1. BaCa2P2 (space group P-3m1), (0001) surface, ending in Ca over P: r2SCAN+rVV10 specific surface energy 0.68 J/m^2
2. (100)-oriented SiSe2 surface (space group #14), outermost layer 2 Se, subsurface Si: r2SCAN+rVV10 specific surface energy 0.14 J/m^2
3. (010)-oriented SiO2 surface (space group #9), outermost layer O, subsurface Si: r²SCAN specific surface energy 1.96 J/m^2; vs measured: SiO2 (phase not stated): mean surface energy = 0.3 J/m²
4. (11-20)-oriented wurtzite BeTe surface (space group #186), outermost layer BeTe, subsurface BeTe: r²SCAN specific surface energy 0.40 J/m^2
5. SrGa2Te4 (space group Cccm), (011) surface, ending in 2 Te over SrGa2: r2SCAN+rVV10 specific surface energy 0.33 J/m^2
6. (001)-oriented CrRh2Te4 surface (space group #12), outermost layer Te, subsurface Rh: r²SCAN specific surface energy 0.83 J/m^2
7. (0001)-oriented Bi6SnSe10 surface (space group #166), outermost layer Se, subsurface Bi, Se, Bi, Se, Se, Bi, Se and Sn: r2SCAN+rVV10 specific surface energy 0.15 J/m^2
8. (101)-oriented Sr2NiWO6 surface (space group #87), outermost layer a half-occupied layer of Ni, subsurface O: r2SCAN+U specific surface energy 1.22 J/m^2
9. (001)-oriented CsHSi2O5 surface (space group #62), outermost layer a half-occupied layer of H, subsurface Cs: r²SCAN specific surface energy 0.36 J/m^2
10. Zr10Al6O (space group P-31m), (0001) surface, ending in half a plane of Zr2O over Zr3Al3: r²SCAN specific surface energy 1.66 J/m^2
11. (101)-oriented Eu4As2O surface (space group #139), outermost layer a half-occupied layer of EuO, subsurface Eu: r2SCAN+rVV10 specific surface energy 0.83 J/m^2
12. (010)-oriented Pt3Pb2Se2 surface (space group #63), outermost layer PtSe2, subsurface Pb: r²SCAN specific surface energy 0.28 J/m^2